DFT results

When a surface Hf atom (bonded to 6 O, and to O of the adsorbate; 1.6 Å below the adsorbate-free surface's top heavy atom) beside reacted HCOOH (split into CHO2 (on Hf) and H (on N)) on aminated monoclinic HfO2(001), with 3.8 bridging NH2 and 3.8 bridging OH per nm² (coverage 0.95 per nm²) is calculated with PBEsol ΔSCF on r2SCAN+rVV10 geometries (remark: its lab check passed, but had no case like this; the surface is metastable, as it has a lower form; other products may be lower; less sure for a transition metal in a compound), the EB(Hf 4f7/2) − EB(substrate Hf 4f7/2) is 0.10 eV.